TaO2 [I4_1/a, #88], Nb_Ta defect, 1 in every 8 substituted | DFT-LDA (remark: doubtful: it includes the strain energy of another functional's geometry) | substitution energy: 0.40 eV
Ti8C5 [R-3m], Ge substituting for C (site 3 of 3), 1 in 10 | r²SCAN | substitution energy: 4.28 eV
Te [P3_121, #152], In_Te defect, 1 in every 27 substituted | HSE (remark: doubtful: it includes the strain energy of another functional's geometry) | substitution energy: 0.48 eV
L12 TiCo3 [Pm-3m, #221], Mn_Ti defect, 1 in every 8 substituted | GGA-PBEsol | substitution energy: 1.02 eV
Ta2Si [Pnma], Co substituting for Ta (10-fold site), 1 in 16 | BLYP (remark: doubtful: it includes the strain energy of another functional's geometry) | substitution energy: 0.80 eV
La2CoGe2 [C2/m, #12], Y_La defect (11-fold site), 1 in every 12 substituted | r²SCAN | substitution energy: 0.12 eV
CsAlTe2 [C2], I substituting for Te (4-fold site), 1 in 16 | DFT-LDA (remark: doubtful: it includes the strain energy of another functional's geometry) | substitution energy: 0.25 eV
NbMo3Se4Te4 [P3m1, #156], substitutional vanadium on the molybdenum site (next to 6 Se), 1 in every 9 substituted | HSE (remark: doubtful: it includes the strain energy of another functional's geometry) | substitution energy: 0.09 eV